Calculated properties

PBEsol predicts that PtCoB2 (Pmn21) has a ΔEf of -0.2 eV/atom.
r2SCAN+rVV10 gives TiMoSe2Te2 (P-6m2) (remark: doubtful: it includes the strain energy of another functional's geometry) a ΔEf of -0.6 eV/atom.
SevenNet-0 (machine-learned potential) predicts that ordered LiTa0.5Nb0.5O3 (Amm2) has a ΔEf of -2.5 eV/atom.
PBE gives InGaSe3 (R-3) a ΔEf of -0.4 eV/atom.
MACE-MPA-0 (machine-learned potential) predicts that ordered PbS0.5Te0.5 (P4/mmm) has a ΔEf of -0.4 eV/atom.
TPSS predicts that SnWO5 (I4mm) (remark: doubtful: it includes the strain energy of another functional's geometry) has a ΔEf of -1.7 eV/atom.
PBE+D3 gives SnS2 (Fd-3m) a ΔEf of -0.5 eV/atom. In the lab, SnS2 (CdI2 type, P-3m1) shows a formation enthalpy of -148 kJ/mol.
PBEsol gives HfGe2SiO8 (Cmmm) a ΔEf of -2.4 eV/atom.
PBE+U predicts that Rb2CrMnF10 (Pmc21) has a ΔEf of -2.8 eV/atom.
PET-OMAD-S (machine-learned potential) gives Y2Sc3N5 (R-3m) a ΔEf of -2.0 eV/atom.
PET-OMat-S (machine-learned potential) predicts that ZrTaNbN3 (Amm2) has a ΔEf of -1.3 eV/atom.
SevenNet-0 (machine-learned potential) gives SnCO4 (P2) a ΔEf of -1.2 eV/atom.
PBEsol gives Cd2PCl (P3m1) a ΔEf of -0.3 eV/atom.
PET-OMat-S (machine-learned potential) gives Cr3RuAs4 (P2/m) a ΔEf of -0.1 eV/atom.
PET-OMat-S (machine-learned potential) gives cadmium(II) iodide (R-3m) (remark: doubtful: it includes the strain energy of another functional's geometry) a ΔEf of -0.7 eV/atom. In experiments on CdI2 (phase not stated), the formation enthalpy is -48.6 kcal/mol, or -0.703 eV/atom (298 K).
PBEsol gives HfZrCSe (R3m) a ΔEf of -1.2 eV/atom.